Computed values

CdPt2Ca in Fm-3m, No. 225 by optB88-vdW -> ⟨vF⟩ 6.609 10⁵ m/s
NbPb2ScO6 in Amm2, No. 38, -1.5% (001) biaxial strain by r2SCAN meta-GGA -> maximum first-shell bond length around oxygen 2.401 angstrom, strain component in the direction normal to (001) 1.196 %